Relaxed structures from a DFT study of NbAl3 (I4/mmm); D022 structure, in uniaxial strain normal to (110)

They can include metastable forms, forms that only their symmetry keeps from distorting, and reference structures, such as a clean host or a free molecule. Many lattices were held, and may come from another functional.

The crystal (NbAl3), relaxed in r2SCAN with its uniaxial tensile strain held at 1.2% and no other strain:
{"group": "Fmmm", "cell": {"a": 5.419, "b": 5.484, "c": 8.572}, "sites": [["Al", "4b", 0, 0, 0.5], ["Al", "8f", 0.25, 0.25, 0.25], ["Nb", "4a", 0, 0, 0]]}

The crystal (NbAl3), relaxed in r2SCAN with its uniaxial tensile strain held at 3% and no other strain:
{"group": "Fmmm", "cell": {"a": 5.419, "b": 5.582, "c": 8.572}, "sites": [["Al", "4b", 0, 0, 0.5], ["Al", "8f", 0.25, 0.25, 0.25], ["Nb", "4a", 0, 0, 0]]}

The crystal (NbAl3), relaxed in r2SCAN with its uniaxial tensile strain held at 6% and no other strain:
{"group": "Fmmm", "cell": {"a": 5.419, "b": 5.745, "c": 8.572}, "sites": [["Al", "4b", 0, 0, 0.5], ["Al", "8f", 0.25, 0.25, 0.25], ["Nb", "4a", 0, 0, 0]]}

The crystal (NbAl3), relaxed in r2SCAN with its uniaxial tensile strain held at 9% and no other strain:
{"group": "Fmmm", "cell": {"a": 5.419, "b": 5.907, "c": 8.572}, "sites": [["Al", "4b", 0, 0, 0.5], ["Al", "8f", 0.25, 0.25, 0.25], ["Nb", "4a", 0, 0, 0]]}

The crystal (NbAl3), relaxed in r2SCAN with its uniaxial tensile strain held at 12% and no other strain:
{"group": "Fmmm", "cell": {"a": 5.419, "b": 6.07, "c": 8.572}, "sites": [["Al", "4b", 0, 0, 0.5], ["Al", "8f", 0.25, 0.25, 0.25], ["Nb", "4a", 0, 0, 0]]}

The crystal (NbAl3), relaxed in r2SCAN with its uniaxial tensile strain held at 15% and no other strain:
{"group": "Fmmm", "cell": {"a": 5.419, "b": 6.232, "c": 8.572}, "sites": [["Al", "4b", 0, 0, 0.5], ["Al", "8f", 0.25, 0.25, 0.25], ["Nb", "4a", 0, 0, 0]]}

The crystal (NbAl3), relaxed in r2SCAN with its uniaxial tensile strain held at 18% and no other strain:
{"group": "Fmmm", "cell": {"a": 5.419, "b": 6.395, "c": 8.572}, "sites": [["Al", "4b", 0, 0, 0.5], ["Al", "8f", 0.25, 0.25, 0.25], ["Nb", "4a", 0, 0, 0]]}

The crystal (NbAl3), relaxed in r2SCAN with its uniaxial tensile strain held at 21% and no other strain:
{"group": "Fmmm", "cell": {"a": 5.419, "b": 6.558, "c": 8.572}, "sites": [["Al", "4b", 0, 0, 0.5], ["Al", "8f", 0.25, 0.25, 0.25], ["Nb", "4a", 0, 0, 0]]}

The crystal (NbAl3), relaxed in r2SCAN with its uniaxial tensile strain held at 24% and no other strain:
{"group": "Fmmm", "cell": {"a": 5.419, "b": 6.72, "c": 8.572}, "sites": [["Al", "4b", 0, 0, 0.5], ["Al", "8f", 0.25, 0.25, 0.25], ["Nb", "4a", 0, 0, 0]]}

The crystal (NbAl3), relaxed in r2SCAN with its uniaxial tensile strain held at 27% and no other strain:
{"group": "Fmmm", "cell": {"a": 5.419, "b": 6.883, "c": 8.572}, "sites": [["Al", "4b", 0, 0, 0.5], ["Al", "8f", 0.25, 0.25, 0.25], ["Nb", "4a", 0, 0, 0]]}

The crystal (NbAl3), relaxed in PBEsol with its uniaxial tensile strain held at 1.2% and no other strain:
{"group": "Fmmm", "cell": {"a": 5.41, "b": 5.474, "c": 8.571}, "sites": [["Al", "4a", 0, 0, 0], ["Al", "8f", 0.25, 0.25, 0.25], ["Nb", "4b", 0, 0, 0.5]]}

The crystal (NbAl3), relaxed in PBEsol with its uniaxial tensile strain held at 3% and no other strain:
{"group": "Fmmm", "cell": {"a": 5.41, "b": 5.572, "c": 8.571}, "sites": [["Al", "4a", 0, 0, 0], ["Al", "8f", 0.25, 0.25, 0.25], ["Nb", "4b", 0, 0, 0.5]]}

The crystal (NbAl3), relaxed in PBEsol with its uniaxial tensile strain held at 6% and no other strain:
{"group": "Fmmm", "cell": {"a": 5.41, "b": 5.734, "c": 8.571}, "sites": [["Al", "4a", 0, 0, 0], ["Al", "8f", 0.25, 0.25, 0.25], ["Nb", "4b", 0, 0, 0.5]]}

The crystal (NbAl3), relaxed in PBEsol with its uniaxial tensile strain held at 9% and no other strain:
{"group": "Fmmm", "cell": {"a": 5.41, "b": 5.896, "c": 8.571}, "sites": [["Al", "4a", 0, 0, 0], ["Al", "8f", 0.25, 0.25, 0.25], ["Nb", "4b", 0, 0, 0.5]]}

The crystal (NbAl3), relaxed in PBEsol with its uniaxial tensile strain held at 12% and no other strain:
{"group": "Fmmm", "cell": {"a": 5.41, "b": 6.059, "c": 8.571}, "sites": [["Al", "4a", 0, 0, 0], ["Al", "8f", 0.25, 0.25, 0.25], ["Nb", "4b", 0, 0, 0.5]]}

The crystal (NbAl3), relaxed in PBEsol with its uniaxial tensile strain held at 15% and no other strain:
{"group": "Fmmm", "cell": {"a": 5.41, "b": 6.221, "c": 8.571}, "sites": [["Al", "4a", 0, 0, 0], ["Al", "8f", 0.25, 0.25, 0.25], ["Nb", "4b", 0, 0, 0.5]]}

The crystal (NbAl3), relaxed in PBEsol with its uniaxial tensile strain held at 18% and no other strain:
{"group": "Fmmm", "cell": {"a": 5.41, "b": 6.383, "c": 8.571}, "sites": [["Al", "4a", 0, 0, 0], ["Al", "8f", 0.25, 0.25, 0.25], ["Nb", "4b", 0, 0, 0.5]]}

The crystal (NbAl3), relaxed in PBEsol with its uniaxial tensile strain held at 21% and no other strain:
{"group": "Fmmm", "cell": {"a": 5.41, "b": 6.546, "c": 8.571}, "sites": [["Al", "4a", 0, 0, 0], ["Al", "8f", 0.25, 0.25, 0.25], ["Nb", "4b", 0, 0, 0.5]]}

The crystal (NbAl3), relaxed in PBEsol with its uniaxial tensile strain held at 24% and no other strain:
{"group": "Fmmm", "cell": {"a": 5.41, "b": 6.708, "c": 8.571}, "sites": [["Al", "4a", 0, 0, 0], ["Al", "8f", 0.25, 0.25, 0.25], ["Nb", "4b", 0, 0, 0.5]]}

The crystal (NbAl3), relaxed in PBEsol with its uniaxial tensile strain held at 27% and no other strain:
{"group": "Fmmm", "cell": {"a": 5.41, "b": 6.87, "c": 8.571}, "sites": [["Al", "4a", 0, 0, 0], ["Al", "8f", 0.25, 0.25, 0.25], ["Nb", "4b", 0, 0, 0.5]]}

The crystal (NbAl3), relaxed in RPBE with its uniaxial tensile strain held at 1.2% and no other strain:
{"group": "Fmmm", "cell": {"a": 5.479, "b": 5.545, "c": 8.68}, "sites": [["Al", "4b", 0, 0, 0.5], ["Al", "8f", 0.25, 0.25, 0.25], ["Nb", "4a", 0, 0, 0]]}

The crystal (NbAl3), relaxed in RPBE with its uniaxial tensile strain held at 3% and no other strain:
{"group": "Fmmm", "cell": {"a": 5.479, "b": 5.644, "c": 8.68}, "sites": [["Al", "4b", 0, 0, 0.5], ["Al", "8f", 0.25, 0.25, 0.25], ["Nb", "4a", 0, 0, 0]]}

The crystal (NbAl3), relaxed in RPBE with its uniaxial tensile strain held at 6% and no other strain:
{"group": "Fmmm", "cell": {"a": 5.479, "b": 5.808, "c": 8.68}, "sites": [["Al", "4b", 0, 0, 0.5], ["Al", "8f", 0.25, 0.25, 0.25], ["Nb", "4a", 0, 0, 0]]}

The crystal (NbAl3), relaxed in RPBE with its uniaxial tensile strain held at 9% and no other strain:
{"group": "Fmmm", "cell": {"a": 5.479, "b": 5.972, "c": 8.68}, "sites": [["Al", "4b", 0, 0, 0.5], ["Al", "8f", 0.25, 0.25, 0.25], ["Nb", "4a", 0, 0, 0]]}

The crystal (NbAl3), relaxed in RPBE with its uniaxial tensile strain held at 12% and no other strain:
{"group": "Fmmm", "cell": {"a": 5.479, "b": 6.137, "c": 8.68}, "sites": [["Al", "4b", 0, 0, 0.5], ["Al", "8f", 0.25, 0.25, 0.25], ["Nb", "4a", 0, 0, 0]]}

The crystal (NbAl3), relaxed in RPBE with its uniaxial tensile strain held at 15% and no other strain:
{"group": "Fmmm", "cell": {"a": 5.479, "b": 6.301, "c": 8.68}, "sites": [["Al", "4b", 0, 0, 0.5], ["Al", "8f", 0.25, 0.25, 0.25], ["Nb", "4a", 0, 0, 0]]}

The crystal (NbAl3), relaxed in RPBE with its uniaxial tensile strain held at 18% and no other strain:
{"group": "Fmmm", "cell": {"a": 5.479, "b": 6.466, "c": 8.68}, "sites": [["Al", "4b", 0, 0, 0.5], ["Al", "8f", 0.25, 0.25, 0.25], ["Nb", "4a", 0, 0, 0]]}

The crystal (NbAl3), relaxed in RPBE with its uniaxial tensile strain held at 21% and no other strain:
{"group": "Fmmm", "cell": {"a": 5.479, "b": 6.63, "c": 8.68}, "sites": [["Al", "4b", 0, 0, 0.5], ["Al", "8f", 0.25, 0.25, 0.25], ["Nb", "4a", 0, 0, 0]]}

The crystal (NbAl3), relaxed in RPBE with its uniaxial tensile strain held at 24% and no other strain:
{"group": "Fmmm", "cell": {"a": 5.479, "b": 6.794, "c": 8.68}, "sites": [["Al", "4b", 0, 0, 0.5], ["Al", "8f", 0.25, 0.25, 0.25], ["Nb", "4a", 0, 0, 0]]}

The crystal (NbAl3), relaxed in RPBE with its uniaxial tensile strain held at 27% and no other strain:
{"group": "Fmmm", "cell": {"a": 5.479, "b": 6.959, "c": 8.68}, "sites": [["Al", "4b", 0, 0, 0.5], ["Al", "8f", 0.25, 0.25, 0.25], ["Nb", "4a", 0, 0, 0]]}
